| formula | symmetry | case | method | remark | result | measured |
|---|---|---|---|---|---|---|
| K₂MnS₂ | Ibam | - | r2SCAN+DMFT at 600 K | - | proportion of states on the magnetic ions at the poorer edge of the DMFT band gap, defined as 0 if the gap is absent or set by a broad band 40 % | - |
| PbZrO₄ | I4₁/a | - | HSEsol | - | average volume per atom 12 A^3/atom | - |
| fluorite-type barium fluoride | - | - | diffusion Monte Carlo on cohesion (with LDA's fixed nodes) | - | DMC atomization energy per atom 5.40 eV per atom | cohesive energy 5.297 eV per atom |
| ZnBeSi₂N₄ | Pc | (110) surface plane | r²SCAN | may be polar | γ_surf 2.2 J/m^2 | - |
| La3Ni2Ge2 | Immm | - | PBEsol | - | bulk modulus 72 GPa | - |
| Sc3OsC4 | Immm | (100) surface | r²SCAN | - | γ_surf 2.3 J/m^2 | - |
| RbV₄O₈ | C2/m | - | r2SCAN+U | - | E_f -2.5 eV per atom | - |
| bcc cobalt | - | - | r²SCAN | - | shear modulus 104 GPa; Young modulus 269 GPa | Co (P63/mmc): shear modulus 74.82 GPa (polycrystal, 298 K); Co (hcp, P63/mmc): Young's modulus 207 GPa |
| cubic yttrium oxide | Ia3̄ | - | diffusion Monte Carlo on cohesion (with LDA's fixed nodes) | - | DMC atomization energy per atom 7.34 eV per atom | cohesive energy 7.2726 eV per atom (cubic, 0 K) |
| Ac2PuO6 | P-3m1 | - | r²SCAN | the magnetic order is undecided | total magnetic moment per atom 0.2 μB per atom | - |
| ThP₂ | Pnma | - | r²SCAN | - | shear modulus 58 GPa; Young modulus 147 GPa | - |
| CsTaTe₃ | P6₃/mmc | - | r2SCAN+rVV10 | - | computed energy gap 0.0 eV | - |
| Rb₂Sr(CO₃)₂ | R3̄m | - | r²SCAN | - | bulk modulus 43 GPa | - |
| Li₂PtIn₈ | P4/mmm | (102) surface plane | r²SCAN | - | work function Φ 3.8 eV | - |
| ZrSnO₄ | P2/c | - | HSE06 | - | computed energy gap 5.2 eV | - |
| SrTi₂O₅ | Cmcm | - | r2SCAN+U | - | shear modulus 58 GPa; Young modulus 155 GPa | - |
| α-stannous pyrophosphate | - | - | r2SCANh | - | computed energy gap 4.5 eV | - |
| TiNb₃S₆ | P6₃22 | (0001) surface plane | r2SCAN+rVV10 | - | work function Φ 3.2 eV | - |
| MgO (magnesium oxide) | - | - | r²SCAN | - | theoretical density 3.63 g/cm^3; energy above the lowest-energy combination of other phases -1584 meV per atom; crystal binding energy relative to isolated atoms 5.26 eV per atom | density 3.6 g/cm³ (periclase, cubic), cohesive energy 5.225 eV per atom |
| YScO3 | Pnma | (112) surface | r²SCAN | - | ionization potential (IP) 6.4 eV | - |
| FeAl₂Si₂ | C2/m | - | r²SCAN | - | theoretical density 3.96 g/cm^3; energy above the lowest-energy combination of other phases 128 meV per atom; crystal binding energy relative to isolated atoms 4.30 eV per atom; density of states at the Fermi energy 0.27 per eV per atom | - |
| Ta₆Fe₇ μ phase | - | - | r²SCAN | - | total magnetic moment per atom 0.0 μB per atom | - |
| zinc-blende ZnS | F-43m | - | AFQMC on cohesion (with the RPA's size correction) | - | AFQMC cohesive energy 3.21 eV per atom; relative correlation contribution to the cohesive energy 37 % | cohesive energy 609 kJ/mol (zinc blende) |
| Mg2SiSe4 | Pnma | - | r²SCAN | - | average volume per atom 23 A^3/atom | - |